Computed values

At the DFT (PBE) level, defect chalcopyrite mercury indium selenide (ε_biax = +0.75% in the (001) plane) shows a lowest optical-branch frequency at the BZ center (negative for an imaginary mode) of 42.82 1/cm.
At the PET-OMat-S (machine-learned potential) level, Hf2ZrMoN4 (P3m1, no. 156) shows a lowest optical-branch frequency at the BZ center (negative for an imaginary mode) of 72.94 1/cm.
At the DFT (PBE) level, a freestanding sheet of tin diselenide (in-plane εxx = εyy = +6%) shows a lowest optical-branch frequency at the BZ center (negative for an imaginary mode) of 102.9 1/cm.
At the DFT (PBEsol) level, Rb4Br3Cl (Im-3m, no. 229) shows a lowest optical-branch frequency at the BZ center (negative for an imaginary mode) of 25.01 1/cm, an average high-frequency dielectric constant of 2.935, a direction-averaged n(0) of 1.713 and a refractive index difference ne − no of 0.000.
According to DFT (PBE), a freestanding sheet of germanium monosulfide (in-plane εxx = εyy = +1%) has a lowest optical-branch frequency at the BZ center (negative for an imaginary mode) of 88.12 1/cm.
At the rVV10 level, Mo2S2SeTe (P3m1) (+0.5% biaxial strain in the (0001) plane) shows a lowest optical-branch frequency at the BZ center (negative for an imaginary mode) of 24.74 1/cm.
According to DFT (PBEsol), 2H-zinc selenide (ε_biax = +0.75% in the (0001) plane) has a lowest optical-branch frequency at the BZ center (negative for an imaginary mode) of 52.56 1/cm.
According to PET-OMAD-S (machine-learned potential), WMo3 (Cmmm) (-3% uniaxial strain along [010]) has a lowest optical-branch frequency at the BZ center (negative for an imaginary mode) of 95.31 1/cm.